First-principles data

With r²SCAN+rVV10, we obtain for ScAuBaTe₂Se (#63) a quadrupole coupling size (Au) of 41.9 MHz and a highest NQR line (Au) of 21.4 MHz.
Calculations on AgIrCa₄ (#15) with r²SCAN yield a field gradient Vzz (Ir) of -30.6 ×10²¹ V/m², a field gradient's asymmetry (Ir) of 0.11, a quadrupole coupling size (Ir) of 603 MHz and a highest NQR line (Ir) of 302 MHz.
Calculations on nitrogen-site oxygen (O_N) in TiMg₃BaN₄ (#8) (site 2a at 0.25 0 0.85, in the growth that favours it most) with r²SCAN with HSE06 band edges (remark: further charges may be stable) yield a formation energy with Fermi level in mid gap of -0.15 eV.
Calculations on silica (100) (I4̄2d) with a Hf₅Te₄ (110) overlayer with r²SCAN+rVV10 yield an interface dipole of -1.64 eV.
With r²SCAN, we obtain for the 197Au Mössbauer spectrum of Zn₆Au₂Zr (#12) a quadrupole splitting (Au) of 1.54 mm/s, a field gradient Vzz (Au) of 13.2 ×10²¹ V/m² and a field gradient's asymmetry (Au) of 0.79.
Calculations on C6H2KN3O7 (P21/m) with r²SCAN + SOC yield a undoped Seebeck coefficient with scattering by density of states (900 K) of 796 μV/K.
Calculations on Ir₂Co₃ (#12) with r²SCAN + SOC yield a magnetic anisotropy constant of 0.69 MJ/m³, a magnetic anisotropy energy of 0.090 meV per magnetic atom, a magnetic anisotropy field of 1.3 T, a magnetic hardness parameter of 0.70 and a bound on the energy product of 352 kJ/m³.
Calculations on Na2HgIn2Cl6 (C2/m) with r²SCAN+rVV10 yield a quadrupole coupling size (Hg) of 40.7 MHz and a highest NQR line (Hg) of 22.7 MHz.
Calculations on FeZrP (#129) with r²SCAN + SOC yield a magnetic anisotropy constant of -1.39 MJ/m³ and a magnetic anisotropy energy of -0.39 meV per magnetic atom.
With r²SCAN, we obtain for IrZnSbO₆ (#102) a field gradient Vzz (Ir) of 26.4 ×10²¹ V/m² and a field gradient's asymmetry (Ir) of 0.05.
With r²SCAN, we obtain for AlIrCaSi₂ (#119) a field gradient Vzz (Ir) of -5.82 ×10²¹ V/m² and a field gradient's asymmetry (Ir) of 0.00.
Calculations on IrRuSr₂Si₂ (#115) with r²SCAN yield a field gradient Vzz (Ir) of 21.4 ×10²¹ V/m², a field gradient's asymmetry (Ir) of 0.00, a quadrupole coupling size (Ir) of 423 MHz and a highest NQR line (Ir) of 211 MHz.
Calculations on Pnma SnS(100) on F-43m ZnTe(110) with r²SCAN+rVV10 with HSE06 band edges (remark: this method missed its lab check) yield a conduction offset (film less substrate) of -0.32 eV.
With r²SCAN, we obtain for Zn₂Au₂AgCa (#164) a field gradient Vzz (Au) of 18.4 ×10²¹ V/m², a field gradient's asymmetry (Au) of 0.00, a quadrupole coupling size (Au) of 243 MHz and a highest NQR line (Au) of 122 MHz.
Calculations on Fe₆V₅Ti (#65) with r²SCAN + SOC yield an orbital moments (spins along a, Ti) of -0.023 μB and an orbital moments (spins along c, Ti) of -0.023 μB.
With r²SCAN+rVV10, we obtain for P63mc InN(11-20) on P-4m2 AlInAs2(001) [zincblende (100)] a shortest distance across of 1.87 Å.
Calculations on the 197Au Mössbauer spectrum of AuNb₃ (#123) with r²SCAN yield a quadrupole splitting (Au) of -1.93 mm/s, a field gradient Vzz (Au) of -18.2 ×10²¹ V/m² and a field gradient's asymmetry (Au) of 0.00.
With r²SCAN+rVV10 with HSE06 band edges, we obtain for bismuth sulfide (100) contacted by Co₂FeGa (110) (remark: this method failed a lab check: a barrier's change between two metals on one substrate) an electron barrier of -0.07 eV.
With r²SCAN+rVV10 shifted to the HSE06 gap, we obtain for ZrI₂Cl (#38) a direct absorption at 589 nm of 17 per μm.
With HSE, we obtain for Cr₂ScBaO₈ (#164) a sizes of the largest moments within atomic spheres (Cr) of 0.77 μB.
With r²SCAN, we obtain for the YPd₃/In₂AsP (001) interface an interface energy of 0.16 J/m².
With r²SCAN, we obtain for SrAsO₃ (#1) a rms displacement along one axis at 298 K (Sr) of 0.112 Å, a rms displacement along one axis at 298 K (As) of 0.103 Å and a rms displacement along one axis at 298 K (O) of 0.135 Å.
With r²SCAN, we obtain for bcc Rb a bulk modulus of 3 GPa. In the lab, it shows a bulk modulus of 2.5 GPa (bcc).
With r²SCAN with HSE06 band edges, we obtain for barium-site lanthanum (La_Ba) in Ba₂Si₃O₈ (#14) (site 4e at 0.08 0.23 0.11, in the growth that favours it most) (remark: further charges may be stable) a formation energy with Fermi level in mid gap of -0.47 eV.
Calculations on oxygen on the fluorine site (O_F) in Te₂O₃F₂ (#2) (site 2i at 0.18 0.46 0.71, in the growth that favours it most) with r²SCAN+rVV10 with HSE06 band edges (remark: further charges may be stable) yield a formation energy with Fermi level in mid gap of 0.44 eV.
With r²SCAN, we obtain for CuRh₆Cr₅ (#71) an energy above hull of 25 meV/atom.
Calculations on Lu2FeS4 (Fd-3m) with r²SCAN and HSE06 yield a static permittivity of 14.
With r²SCAN, we obtain for Zn₂AgCa₈ (#12) a nearest neighbours (Ca–Zn) of 3.05 Å and a nearest neighbours (Ca–Ag) of 3.22 Å.
With r²SCAN, we obtain for Pd2PtGa (Fmmm) a field gradient Vzz (Pt) of -5.66 ×10²¹ V/m² and a field gradient's asymmetry (Pt) of 0.61.
With r²SCAN+rVV10 shifted to the HSE06 gap, we obtain for C₁₁H₁₁NOS₂ (#2) a Abbe number of 8.4.
With r²SCAN+rVV10, we obtain for NpSrCsBr₆ (#9) a site moments (Np) of 3.76 μB.
With r²SCAN with HSE06 band edges, we obtain for a hydrogen interstitial defect (Hᵢ) in Ti₂Nd₂O₅S₂ (#139) (in the growth that favours it most) a formation energy with Fermi level at valence band top (charge +1) of -0.19 eV.